Computed values

| Formula | Case | Method | Remark | Result |
|---|---|---|---|---|
| ferromagnetic Ni(111) with subsurface interstitial C | C areal density 2.1 nm⁻², energetically preferred site between 2.15 and 4.3 Å deep | r2SCAN+rVV10 on rescaled rev-vdW-DF2 geometries | the same calculation in rev-vdW-DF2 missed its lab check on pure metals | absorption energy (C taken from gaseous CH4 minus 2 H2, negative if exothermic) 2.24 eV; energy relative to C on the surface -0.12 eV |
| subsurface interstitial O under the N-terminated ε-TaN(10-11) surface | 1.2 O atoms/nm², most stable site up to 2.15 Å deep | r2SCAN+rVV10 on rescaled rev-vdW-DF2 geometries | the same calculation in rev-vdW-DF2 missed its lab check on pure metals; metastable, as a structure with a displaced host atom lies lower | absorption energy (O taken from gaseous H2O minus H2, negative if exothermic) 0.10 eV; energy relative to O on the surface 2.53 eV |
| subsurface interstitial C under the TiN(100) surface | 1.4 C atoms/nm², most stable site up to 2.15 Å deep | BEEF-vdW on rescaled rev-vdW-DF2 geometries | the same calculation in rev-vdW-DF2 missed its lab check on pure metals; a host atom moved far off its site | absorption energy (C taken from gaseous CH4 minus 2 H2, negative if exothermic) 2.65 eV |
| subsurface B_i beneath Si/Ti-terminated TiSi(210) | axes b < c < a, 1.0 B atoms/nm², most stable site up to 2.15 Å deep | RPBE on rescaled rev-vdW-DF2 geometries | the same calculation in rev-vdW-DF2 missed its lab check on pure metals; run without spin, though it may be magnetic; a host atom moved far off its site | absorption energy (B taken from gaseous BH3 minus 3/2 H2, negative if exothermic) -0.75 eV; energy relative to B on the surface -1.47 eV |
| sulfur interstitial in the subsurface region of Pd(100) | 1.6 S nm⁻², minimum-energy subsurface site no deeper than 2.15 Å | RPBE on rescaled rev-vdW-DF2 geometries | the same calculation in rev-vdW-DF2 missed its lab check on pure metals; a host atom moved far off its site | absorption energy (S taken from gaseous H2S minus H2, negative if exothermic) 0.11 eV; energy relative to S on the surface 2.02 eV |
| subsurface O_i beneath Al/Ru-terminated RuAl(110) | 1.3 O nm⁻², minimum-energy subsurface site no deeper than 2.15 Å | BEEF-vdW on rescaled rev-vdW-DF2 geometries | the same calculation in rev-vdW-DF2 missed its lab check on pure metals | absorption energy (O taken from gaseous H2O minus H2, negative if exothermic) 1.56 eV; energy relative to O on the surface 2.20 eV |
| sulfur interstitial in the subsurface region of W(110) | S areal density 1.8 nm⁻², energetically preferred site between 2.15 and 4.3 Å deep | BEEF-vdW on rescaled rev-vdW-DF2 geometries | the same calculation in rev-vdW-DF2 missed its lab check on pure metals; metastable, as a structure with a displaced host atom lies over 1 eV lower | absorption energy (S taken from gaseous H2S minus H2, negative if exothermic) 6.34 eV; energy relative to S on the surface 9.34 eV |
| subsurface N_i beneath Al/Rh-terminated RhAl(110) | N areal density 1.3 nm⁻², energetically preferred site between 2.15 and 4.3 Å deep | BEEF-vdW on rescaled rev-vdW-DF2 geometries | the same calculation in rev-vdW-DF2 missed its lab check on pure metals | absorption energy (N taken from gaseous NH3 minus 3/2 H2, negative if exothermic) 3.60 eV; energy relative to N on the surface 2.43 eV |
| oxygen interstitial in the subsurface region of Ir(100) | 1.7 O nm⁻², minimum-energy subsurface site no deeper than 2.15 Å | rev-vdW-DF2 | this method missed its lab check on pure metals; the real surface reconstructs, unlike this one | absorption energy (O taken from gaseous H2O minus H2, negative if exothermic) 3.64 eV; energy relative to O on the surface 3.25 eV |
| subsurface O interstitial at the Rh(211) stepped surface | 1.4 O nm⁻², minimum-energy subsurface site no deeper than 2.15 Å | rev-vdW-DF2 | this method missed its lab check on pure metals | absorption energy (O taken from gaseous H2O minus H2, negative if exothermic) 2.38 eV; energy relative to O on the surface 2.43 eV |